Calculated properties

* Hf2C [P-3m1]: BEEF-vdW DOS near EF (about ±0.2 eV) 0.692 states/eV per atom, average vF 3.324 10⁵ m/s
* cubic BaF2, (110) biaxial strain, ε = -1.6%: GLLB-SC calculated Eg^dir 12.74 eV; vs measured: unstrained BaF2 (fluorite, Fm-3m): smallest direct gap 11.0 eV (single crystal, Γ15-Γ1 interband transition, above exciton peak, reflection spectra)
* HgZn2CdSSe3 [Cm], +0.75% biaxial strain in the (001) plane: Stillinger-Weber (force field) strain energy 0.885 meV/atom, average in-plane stress (tensile positive) 0.765 GPa
* ZrNiAuAl [P-3m1]: DFT-PBEsol bulk elastic modulus 157 GPa
* NbRuIrCo [Pmmm]: MACE-MPA-0 (machine-learned potential) volume per atom 14.1 Å3/atom
* VSiO2 [R-3m]: LDA+U DOS near EF (about ±0.2 eV) 0.609 states/eV per atom, average vF 3.862 10⁵ m/s
* Mg2Hf5Zr3Zn2 [Imm2]: DFT-r2SCAN volume per atom 21.3 Å3/atom
* TaRh2Al [P4/mmm]: HISS DOS near EF (about ±0.2 eV) 0.365 states/eV per atom, average vF 7.873 10⁵ m/s